DFT results

Compound	Space group	Case	lab value	Functional	Specific surface energy [J m-2]
Sn2CGe	R3m	(11-20) surface, 3.9 Å film	-	PBEsol	0.56
zinc-blende GaAs	F-43m	(110) surface, 22.0 Å film	surface energy 0.73 J/m² (single crystal, (110) face, indentation bend fracture)	r2SCAN	0.72